Calculated properties

According to PBEsol (partly with r²SCAN force constants) + T-matrix and Boltzmann transport, W_Si in 3C-SiC (F-43m, no. 216) (defect charge +2, carrier-phonon scattering not included) (remark: the same calculation in r2SCAN missed its lab check on dopants that give free carriers; the defect's scattering is probably a little low; from a small supercell, whose images affect the defect strongly) has a threshold defect concentration (lowering the lattice thermal conductivity at 300 K by 10%) of 1e+18 cm⁻³ and a threshold defect concentration (lowering the lattice thermal conductivity at 300 K by 50%) of 2.9e+19 cm⁻³.